formula  space group  case  theory  remark  result
polar orthorhombic (Pca21) HfO2 with Ba on 6.25% of the cation sites and compensating vacancies on 3.12% of the O sites  -  clamped to the polar phase's (111) plane at +2% biaxial strain, in its own lowest orientation, one quasi-random Hf30Ba2O62 cell  DFT (LDA)  not checked against measurements  energy relative to the polar orthorhombic Pca2_1 film 0.0 meV per formula unit
bare, unpassivated (10-10) AlN  -  F atom (in BF2; bonded to B) of reacted BF3 (split into BF2 (on Al and N) and F (on Al)), at a coverage of 1.08/nm²  r²SCAN ΔSCF on r²SCAN+rVV10 geometries  its lab check passed, but had no case like this; other products may be lower  F 1s binding energy (referenced to the vacuum level of the adsorbate-free surface, calibrated to one measured line) 692.56 eV
diffusion of the pair of substitutional Ru and a vacancy on Rh sites along the Σ5 (310)[001] symmetric tilt grain boundary in CsCl-type RhAl  -  -  DFT-r2SCAN  not checked against measurements  diffusion barrier along [001] 2.57 eV; diffusion barrier along [1-30] 4.77 eV; lowest activation energy for migration along the boundary minus that in the bulk -1.69 eV; migration barrier in the easiest direction minus the bulk's, plus the segregation energy -1.86 eV
fluorinated anatase TiO2(101), with 5.2 terminal F and 5.2 bridging F per nm²  -  C atom (bonded to 3 H and C) of intact adsorbed EtOH, coverage 0.86 per nm²  PBEsol ΔSCF on r²SCAN+rVV10 geometries  not checked against measurements  C 1s CLS vs. C bonded to 3 H and C in gas-phase ethanol 0.38 eV
Si-H bond cleavage in Si(SiH3)3-H (Si cluster model) by aqueous HF  -  associative attack at 1 molar etchant, with 4 more water molecules included explicitly  ωB97M-V/SMD//B3LYP-D4  this method missed its lab check; the vibrations don't confirm a saddle  ΔE_el(separated reactants → TS1, Si–F formation + 2 H transfers) 26.0 kJ mol⁻¹
homogeneous gas-phase protolytic reaction between NbH2F3 and H2 producing NbH3F2 and HF  -  -  transition-state theory with Eckart tunneling on PW6B95-D3(BJ)//ωB97X-D3(BJ)  the same calculation in ωB97M-V missed its lab check on rates  log₁₀[k_∞(100 °C)/(cm³ molec⁻¹ s⁻¹)] -29.4; log₁₀[k_∞(200 °C)/(cm³ molec⁻¹ s⁻¹)] -25.7; log₁₀[k_∞(300 °C)/(cm³ molec⁻¹ s⁻¹)] -23.3; log₁₀[k_∞(400 °C)/(cm³ molec⁻¹ s⁻¹)] -21.6
Pt2Si (diplatinum silicide)  I4/mmm, No. 139  unsupported (112) film with a thickness of 0.81 nm, made, 4-layer slab  DFT-r2SCAN  -  separation of atomic planes 1 and 2 from the top after relaxation 1.983 Å; separation of atomic planes 2 and 3 from the top after relaxation 2.004 Å; separation of atomic planes 3 and 4 from the top after relaxation 1.983 Å
reaction Ni(iPr-dad)* → Ni* + iPr-dad* on Ni/Si-terminated NiSi(010) (axes b < a < c)  -  iPr-dad: 1,4-diisopropyl-1,4-diazabutadiene  rev-vdW-DF2  this method puts whole depositions too far uphill; the surface itself rearranges  ΔE_rxn (species adsorbed separately) -0.20 eV
alpha-quartz GeO2  P3121  Hf on Ge's site next to a vacancy of Ge, charge -1, spin 1/2, about C1 symmetry  DD-PBE0 on HSE06 geometries  -  total germanium spin population 0.00 electrons; total hafnium spin population 0.00 electrons; total oxygen spin population 1.00 electrons
TaN (tantalum nitride)  P-62m, No. 189  Rh in solid solution, element-rich limits at μ_i = μ_i(pure element) or where a vacancy formation energy reaches zero, other compounds neglected  DFT-r2SCAN  this method missed its lab check; may not be converged with the cell's size; this route is in doubt  equilibrium activation energy for diffusion by the Ta vacancy mechanism, relative to its most stable site (Ta-rich limit) 6.28 eV; activation energy for Ta-vacancy-mediated diffusion at equilibrium under N-rich conditions, referenced to the most stable site 3.58 eV
gas-phase protolysis Pt(CH3)2(cod) + (CH3)3CNH2 → Pt((CH3)3CNH)(CH3)(cod) + CH4  -  cod: 1,5-cyclooctadiene  r²SCAN-D4//ωB97X-D3(BJ)  the same calculation in ωB97M-V missed its lab check on activation energies  activation enthalpy at 298 K relative to the separated reactants on the singlet surface 145.9 kJ mol⁻¹
WO2Cl2 (g) + 3 CH3CH(CH3)OH (g) = W (s) + 3 CH3C(CH3)O (g) + 2 HCl (g) + 2 H2O (g)  -  -  ωB97M(2) with measured sublimation enthalpies  the same calculation in ωB97M-V missed its lab check  change in enthalpy on reaction, ΔH, at 298 K 2.61 eV
sphalerite (zinc sulfide)  -  Ti incorporated on the Zn sublattice, lowest-energy configuration for each charge state  DD-r²SCAN  not checked against measurements  triply degenerate eigenvalue of the elastic dipole tensor (q = +2, E_F = E_v, > 0 for dilatation of the crystal) 6.6 eV
amorphous oxide with a metal composition of In:Ga:Zn = 5:1:3  -  O atom (neighbours Zn at 1.95 Å (which has 3 O), In at 2.10 Å (5 O), In at 2.28 Å (6 O), In at 2.32 Å (5 O); 2.02 Å from the defect) at an O vacancy holding one H (charge +1; as H on metal; the missing O was bonded to 2 In and 2 Zn; nearest metals Zn at 1.9 Å, Zn at 2.0 Å, In at 2.2 Å, In at 2.4 Å and Ga at 3.3 Å)  HSE06 ΔSCF on r²SCAN geometries  not checked against measurements; a learned potential made the glass; without the cell's charged background, about 0.2 eV higher per unit of positive charge  ΔBE(O 1s) relative to the O mean in the defect-free film -0.04 eV
reactant complex of the gas-phase protolysis Cu(iPr-amd) + (CH3)2NNH2 → Cu(CH3N(CH3)NH) + HiPr-amd  -  singlet; HiPr-amd: N,N'-diisopropylacetamidine, iPr-amd: N,N'-diisopropylacetamidinate  ωB97X-D3(BJ)  -  r(H–N) for the bond made in the reaction 2.44 Å; bond order (Mayer) of the H–N bond formed on going from reactants to products 0.04
gas-phase dissociation Ge(MeCp)2 → Ge(MeCp) + MeCp  -  -  PBE0-D3(BJ)//ωB97X-D3(BJ)  not checked against measurements  bond dissociation energy (BDE) at 0 K 2.67 eV
surface reaction CH3CH2OH(ads) + Br(ads) → CH3CH2O(ads) + HBr(ads) on Mo(110) bearing 5.3 preadsorbed Br per nm²  -  1.12 nm² surface supercell  harmonic transition-state theory on rev-vdW-DF2  this method missed its lab check on clean surfaces' barriers; the layer rearranges into a higher form than its reference, and a lower one may exist  log10(k_f/s⁻¹) at 200 °C, per site at unit coverages 1.4; log10(k_f/s⁻¹) at 300 °C, per site at unit coverages 3.2; log10(k_f/s⁻¹) at 400 °C, per site at unit coverages 4.5; log10(k_rev/s⁻¹) at 300 °C, per site at unit coverages 9.9
sapphire (alumina)  -  Ge–C defect pair (Ge_Al–C_Al), charge -1, spin 1/2, about C3 symmetry, nucleus: Ge with 3 O at 1.89 Å and 1 C at 1.91 Å, part of the defect and with the most spin  r²SCAN on HSE06 geometries  this charge is never the stable one; the isotropic part lacks core polarization  isotropic hyperfine coupling A_iso of the ⁷³Ge nucleus -852 MHz; ⁷³Ge dipolar hyperfine constant T (A∥ = a_iso + 2T) -20.9 MHz
fluorinated β-Ga2O3(010), with 2.9 terminal F and 8.7 bridging F per nm²  -  etch step *GaF3 + *O + HF(g) + H2O(g) → *GaF3-F + *O-H + H2O(g) (HF splitting its H-F bond over GaF3 and O, with H2O as the proton's relay), 1.37 nm² cell  HSE06-D3(BJ)//r²SCAN+rVV10  not checked against measurements; the surface is metastable, as it has a lower form  E_coads (both molecules before reaction, negative when bound) -2.43 eV; overall reaction energy (isolated reactants to isolated products) -0.79 eV
the reaction SiI2CH3* → SiICH3* + I* on Si/Ti-terminated Ti5Si3(0001)  -  -  harmonic transition-state theory on optB88-vdW//rev-vdW-DF2  the same calculation in rev-vdW-DF2 missed its lab check on barriers; the program warned about an electronic state; no saddle was found on the path  log10 k_fwd (s⁻¹) at 200 °C 6.7; log10 k_fwd (s⁻¹) at 300 °C 8.1; log10 k_fwd (s⁻¹) at 400 °C 9.0; log10(k_rev/s⁻¹) at 300 °C, per site at unit coverages -2.7
monoclinic HfO2(-111) hydroxylated with 2.3 nm⁻² terminal and 2.3 nm⁻² bridging OH, then with 4.6 nm⁻² of the OH exchanged for F  -  one impact of a neutral 50 eV Ar atom, normal incidence at 0 K, aimed 0.1 Å off the highest Hf, the path missing an F 0.6 Å above the top by 1.88 Å and an Hf 0.4 Å below the top by 0.10 Å  r²SCAN+rVV10 on r²SCAN geometries  not checked against measurements; the pseudopotentials make the closest collision's repulsion too high; one trajectory, not a mean; too near zero to tell its sign  energy of the relaxed post-impact slab and all outgoing species at rest, relative to the initial slab plus the isolated projectile 0.05 eV
bare h-La2O3(0001) slab  -  reaction La* + CH3COOH(g) → La(CH3COO)* + H* (on O) at a top La atom (originally bonded to 6 O), surface unit cell of 1.20 nm²  r²SCAN+rVV10  not checked against measurements  ΔE_rxn for the ligand-uptake step -1.93 eV
reaction Ru(dmbd)(CO)3* → Ru(CO)3* + dmbd* on Al/Ru-terminated RuAl(110)  -  dmbd: 2,3-dimethylbutadiene  harmonic transition-state theory on r²SCAN+rVV10//rev-vdW-DF2  the same calculation in rev-vdW-DF2 missed its lab check on barriers; only an estimate, as no saddle converged; the slab's lower magnetic state isn't used  log10 k_fwd (s⁻¹) at 200 °C -0.5; log10 k_fwd (s⁻¹) at 300 °C 2.1; log10 k_fwd (s⁻¹) at 400 °C 3.9; log10(k_rev/s⁻¹) at 300 °C, per site at unit coverages -9.9; reactive sticking coefficient at 300 °C (log10) 0.0
(101) surface of α-cristobalite SiO2 with a single-silanol density of 4.9 nm⁻²  -  C atom (in C4H10AlO3; bonded to 2 H, O and C) of the adsorbed product of the step O-AlEt2* + O3 → O-AlEt(CH2CH2-OOOH)* (earlier: AlEt3 monomer binds at O-H and loses Et as C2H6), at a coverage of 0.61/nm²  HSE06 ΔSCF on r²SCAN+rVV10 geometries  its lab check passed, but had no case like this; the product may have lower forms  C 1s binding energy (referenced to the vacuum level of the adsorbate-free surface, calibrated to one measured line) 291.67 eV